First-principles data

We ran DFT (LDA) on a slab model of the (110) surface of RbScO2 (about 10 Å thick (on the ordered crystal's own axes)) and found that its theoretical energy band gap is 2.68 eV.
When the (10-10) facet of hexagonal Y3Au2Ag3 (#189) (12.8 Å film) is calculated with hybrid DFT (HSE06), the workfunction is 3.45 eV.
We ran hybrid DFT (HSE06) on a neutral P vacancy (site 5 of 5) in InGa6P5As2 (R3m) (42-atom cell) and found that its theoretical HOMO-LUMO energy gap ΔE_HL is 0.000 eV.
When Ca2W2N5 (C2/m) is calculated with DFT (r2SCAN), the shortest interatomic contact is 1.772 Å.
We ran DFT (PBEsol) on the V_In^{0} defect (site 1 of 2) in trigonal ScIn4GaN6 (#143) (36-atom cell, from the pure elements) and found that its defect formation enthalpy ΔH_f is 6.59 eV.
We ran DFT (r2SCAN) on the (11-20) facet of trigonal CdHgTe2 (#156) (11.5 Å film) and found that its IP is 5.36 eV.
When the (110) facet of tetragonal FePtCu2 (#99) (5.7 Å film) is calculated with hybrid DFT (HSE06), the theoretical energy band gap is 0.00 eV.
We ran HISS on the (11-20) facet of rhombohedral Hf3C2 (#166) (6.5 Å film) (remark: doubtful: it includes the strain energy of another functional's geometry) and found that its E_surf is 3.09 J m-2.
We ran EAM (force field) on cubic TiFeCuAl (#216) (remark: without LO-TO splitting) and found that its highest optical phonon frequency at Γ is 252 cm⁻¹.
We ran rVV10 on Cl substituting for F (site 4 of 6) in MgBi2F12 (P-1) (1 in 24) and found that its substitution energy is 2.19 eV.
We ran DFT (PBEsol) on monoclinic K2Cd2F2Br3Cl (#6) and found that its average volume per atom is 27.7 A^3/atom.
We ran DFT (LDA) on Mo2GaC MAX phase (P63/mmc) and found that its electronic DOS in a window of about ±0.4 eV centered on the Fermi energy is 0.590 states/eV per atom.
We ran r²SCAN+rVV10 on the V_Se^{0} defect (site 1 of 5) in trigonal HfPd4Te5Se5 (#156) (45-atom cell) and found that its average outward relaxation of the first-neighbor shell around the defect is 0.010 Å and its largest displacement magnitude among host-lattice atoms is 0.298 Å.
When the (001) facet of orthorhombic Sc3Hf4Zr4 (#71) (17.4 Å film) is calculated with hybrid DFT (HSE06), the electronic DOS in a window of about ±0.2 eV centered on the Fermi energy is 0.910 states/eV per atom.
When MgAg2TiS4 (I-4) is calculated with HLE17, the electron effective mass m* is 1.47 m_0.
We ran DFT (LDA) on orthorhombic Hf2Ni3 (#64) (remark: doubtful: it includes the strain energy of another functional's geometry) and found that its ΔE_f is -0.44 eV per atom.